First-principles data

## Ti2Ta2C3(001) (C2/m), 5.2 Å thick layer
r2SCAN+SOC results
near-Fermi-level density of states (DOS, window half-width ≈ 0.2 eV): 0.659 states/eV per atom